At the r2SCAN level, Heusler Cu₂ZnAl shows a dNN(Cu–Al) of 2.54 Å and a dNN(Cu–Zn) of 2.54 Å. According to r2SCAN, ZrMnAl₂ in Cmcm, no. 63 has a reflectance at a wavelength of 450 nm of 52 %, a reflectance at a wavelength of 550 nm of 52 %, a reflectance at a wavelength of 633 nm of 54 % and a reflectance at a wavelength of 650 nm of 55 %. According to r2SCAN, Pd₂In in C2/m, no. 12 has an imaginary part of the interband dielectric function at 3 eV of 9.1 and an imaginary part of the interband dielectric function at 5 eV of 6.6. At the r2SCAN level, Mg₅In₄Ga in P4/mmm, no. 123 shows a bulk resistivity times mean free path along the axis where the product is largest of 9.87 ×10⁻¹⁶ Ω m². According to r2SCAN, Pd₅In in Cmmm, no. 65 has an elastic constant C11 of 209 GPa, an elastic constant C12 of 154 GPa, an elastic constant C13 of 143 GPa, an elastic constant C22 of 201 GPa, an elastic constant C23 of 159 GPa and an elastic constant C33 of 200 GPa. According to r2SCAN, Ca₃GaAl in Cmcm, no. 63 has a V/N of 28 Å^3/atom. At the r2SCAN level, Y₂Cu₇Zn₃ in P2/m, no. 10 shows a 4d-projected local density of states at the Fermi level per eV per yttrium atom of 1.28, a 3d-projected local density of states at the Fermi level per eV per copper atom of 0.12 and a 3d-projected local density of states at the Fermi level per eV per zinc atom of 0.013. At the r²SCAN+rVV10 level, BaCoSb2 in Cmcm shows a heat of formation of -0.6 eV per atom.